Li on Sr's site in SrZrF6 (Cmme) (in the growth that favours it most) was studied in r²SCAN with HSE06 band edges, where its defect formation enthalpy with the Fermi energy at midgap equals -0.82 eV.